Calculated properties

Within CAM-B3LYP, a neutral magnesium antisite on the zinc site (site 5 of 5) in MgZn7SSe7 (Cm) (32-site supercell) is found to have a computed largest eigenvalue gap in the neighborhood of the Fermi level of 5.523 eV and a computed highest occupied to lowest unoccupied eigenvalue gap of 5.523 eV.
Within PET-MAD-S 1.6 (machine-learned potential), CaPdPtGe2 (P4/nmm) is found to have a C44 of 24.74 GPa, a ν (Hill average) of 0.392, a polycrystalline longitudinal elastic wave velocity vl of 3.752 km/s, a polycrystalline shear wave velocity of 1.582 km/s and a Debye temperature ΘD from the average sound velocity of 199.8 K.
Within r2SCAN+SOC, a tellurium-on-sulfur substitution (next to 2 Nb and 1 Ta) in a sheet of HfTaNb2S8 (1 of 24 replaced) (remark: doubtful) is found to have a workfunction of 5.48 eV.
The (10-10) facet of CoAuCuSn3 (P-3m1) (thickness t = 7.0 Å) was studied in GGA-PBEsol, where its workfunction equals 4.25 eV.
The (10-10) surface of Zr3Mn3Ge2Si (P-62m) (11.3 Å film) was studied in r2SCAN meta-GGA, where its net magnetic moment μ equals 1.09 Bohr magnetons per atom.
Within PET-OMat-S (machine-learned potential), Ga substituting for Sn (site 1 of 3) in Sn3Sb4 (C2/m) (1 in 18) is found to have a substitutional energy of 0.11 eV.
Within N12, a tin-on-indium substitution in CuIn (P6_3/mmc) (1 of 12 replaced) (remark: doubtful) is found to have an electronic density of states near the Fermi level (within about 0.4 eV) of 0.383 states/eV per atom.
A silver-on-gold substitution in YAuSi (P31m) (1 of 9 replaced) was studied in HSE06 hybrid DFT, where its substitutional energy equals 0.57 eV.